compound & symmetry & system & method & remark & result \\
\hline
beta-trigermanium tetranitride & - & (0001) slab, 7.7 Å slab & LDA & doubtful: it includes the strain energy of another functional's geometry & surface energy 2.31 J/m² \\
ordered BiSbS$_{0.5}$Te$_{0.5}$Se$_2$ & Cm & - & r²SCAN & doubtful: it includes the strain energy of another functional's geometry & energy of mixing from Bi2Sb2STe5 and Bi2Sb2SSe5 in the C2/m structure 0.699 meV/atom \\
rock salt hafnium(IV) carbide & - & - & PBE & - & density of states within about 0.4 eV of the Fermi level 0.141 states/eV per atom \\
ScGaN$_{2}$ & R$\bar{3}$m & neutral N vacancy defect ($\mathrm{Vac_{N}}$), 28-atom supercell under +1% (0001) biaxial strain ({111} of the parent cubic lattice), pure-element chemical potentials & PBE & - & formation energy 3.10 eV \\